formula  symmetry  system  method  remark  quadrupole coupling eQVzz/h of ⁹¹Zr [MHz]
monoclinic ZrO2  P21/c  interstitial H next to interstitial H, charge +1, spin 1/2, about C1 symmetry, nucleus: Zr with 7 O at 2.07 to 2.27 Å, 3.25 Å from the atom with the most spin  r2SCAN on HSE06 geometries  not checked against measurements; this charge is never the stable one  -16.3